Calculated properties

## monoclinic HfO2 (P21/c), Os on Hf's site, charge +3, spin 1/2, about C1 symmetry, nucleus: O with 1 Os at 1.95 Å and 3 Hf at 2.23 to 2.37 Å, 1.95 Å from the atom with the most spin
r²SCAN on HSE06 geometries results
remark: in a test radical the isotropic part was over 25% off the all-electron value
isotropic ¹⁷O hyperfine coupling a: -6.47 MHz
axial ¹⁷O hyperfine coupling b (A∥ = a + 2b): -8.82 MHz

## alpha-Al2O3 (R-3c), Hf on Al's site next to La on Al's site, charge 0, spin 1/2, about C3 symmetry, nucleus: O with 2 Al at 1.83 to 1.84 Å, 1 Hf at 2.11 Å and 1 La at 2.48 Å, 2.11 Å from the atom with the most spin, mean of 3 alike
DD-PBE0 on HSE06 geometries results
isotropic ¹⁷O hyperfine coupling a: -2.16 MHz
axial ¹⁷O hyperfine coupling b (A∥ = a + 2b): -3.69 MHz
quadrupole coupling eQVzz/h of ¹⁷O: -3.58 MHz
net spin on the atom (in its Voronoi cell): 0.050 electrons